Simulation summary

crystal & space group & system & method & remark & strain energy per atom [meV/atom] & stress along the uniaxial loading direction (positive for tension) [GPa] \\
\hline
rhombohedral BFO & R3c & uniaxially strained by +1% along [11$\bar{2}$0], zero transverse strain & MACE-MPA-0 (machine-learned potential) & not the ground state & 0.840 & 2.031 \\